Simulation summary

Formula  Space group  Case  Method  Remark  Result
Pt$_{5}$Ag$_{6}$  -  (100) film, t$_{film}$ ≈ 9 Å, surface ∥ parent {211}_cubic  DFT-HSE06  doubtful  WF 5.24 eV
SnCdSe$_{2}$  P4/mmm, #123  (110) face, 5.8 Å thick layer  DFT-PBEsol  -  density of states N(E) averaged over approximately E$_{F}$ ± 0.2 eV 0.253 states/eV per atom
MgCdZn$_{2}$Te$_{4}$  Pm, #6  -  DFT-r2SCAN  -  formation energy -0.66 eV/atom
AgNO3  R-3c  Cd substituting for Ag, 1 in 6  MACE-MPA-0+D3(BJ) (machine-learned potential)  -  substitution energy -1.33 eV
VZn$_{7}$  Fm-3m, #225  -  DFT (LDA)  -  density of states N(E) averaged over approximately E$_{F}$ ± 0.4 eV 0.463 states/eV per atom
ScZrN$_{2}$  P4/mmm, #123  (110) face, 6.8 Å thick layer  DFT (LDA)  doubtful: it includes the strain energy of another functional's geometry  surface formation energy 1.77 J m⁻²
pyrochlore Ca$_{2}$Nb$_{2}$O$_{7}$  -  tin incorporated on the niobium sublattice (Sn$_\text{Nb}$), 1 of 8 replaced  DFT-r2SCAN  -  cell parameter a 10.44 Å; average distance from the dopant site to its 6 nearest neighbors 2.042 Å; relative change in mean atomic volume 0.149 %
Ag$_{2}$AsSe$_{3}$  Imm2, #44  -  DFT-HSE06  doubtful: it includes the strain energy of another functional's geometry  formation energy -0.14 eV/atom
Sc$_{4}$HfN$_{4}$  R-3m, #166  -  DFT-PBEsol  -  calculated electronic band gap 0.00 eV
Gd$_{2}$S$_{3}$  Pnma, #62  (001) face, 22.6 Å thick layer  DFT-PBEsol  -  ionisation energy 4.31 eV
BaAg$_{2}$  P6/mmm, #191  -  optB88-vdW  doubtful: it includes the strain energy of another functional's geometry  formation energy -0.37 eV/atom
Zr$_{8}$ZnO$_{9}$  R3, #146  far configuration  DFT-PBEsol  -  density of states N(E) averaged over approximately E$_{F}$ ± 0.4 eV 0.365 states/eV per atom
V$_{4}$W$_{3}$  I4/mmm, #139  (101) face, 9.1 Å thick layer  DFT-HSE06  doubtful: it includes the strain energy of another functional's geometry  surface formation energy 3.47 J m⁻²
WTa$_{2}$Nb$_{4}$  C2/m, #12  -  DFT-r2SCAN  -  volume 17.7 Å^3/atom
TaMo$_{4}$CN$_{4}$  P3m1, #156  neutral nitrogen vacancy (V$_\text{N}$) (site 3 of 4), simulation box of 40 atoms  DFT-PBEsol  -  density of states N(E) averaged over approximately E$_{F}$ ± 0.4 eV 0.367 states/eV per atom
double perovskite MoFeCa<sub>2</sub>O<sub>6</sub>  -  (010) slab, 5.5 Å film  PET-OMat-S (machine-learned potential)  -  surface formation energy 0.91 J m⁻²
Rh$_{2}$Ge  -  (100) film, approx. thickness 11 Å, Ir instead of the outermost Rh  DFT-r2SCAN  -  density of states N(E) averaged over approximately E$_{F}$ ± 0.2 eV 0.841 states/eV per atom
GaAlAsSb  Pmm2, #25  (010) face, 18.8 Å thick layer  DFT-PBEsol  -  E$_{vac}$ − E$_{CBM}$ 4.21 eV
TiTaSi  P4/nmm  (100) surface, 10.7 Å film  DFT-PBEsol  -  WF 4.13 eV
ZrNbW$_{2}$N$_{4}$  P-6m2, #187  (11-20) face, 7.3 Å thick layer  DFT-HSE06  -  density of states N(E) averaged over approximately E$_{F}$ ± 0.2 eV 0.378 states/eV per atom
SrLaAuSTe$_{2}$  Cmcm, #63  -  DFT-r2SCAN  -  formation energy -1.58 eV/atom
Au3Ag2  I4/mmm  (110) surface, 8.1 Å film  DFT-PBEsol  -  surface formation energy 1.18 J m⁻²
Ti4TaRu  C2/m  Hf substituting for Ti (next to 1 Ru), 1 in 24  MS-PBEl  -  density of states N(E) averaged over approximately E$_{F}$ ± 0.4 eV 1.123 states/eV per atom
RaPo$_{3}$  P4/mbm, #127  (100) face, 16.5 Å thick layer  DFT-PBEsol  -  ionisation energy 4.67 eV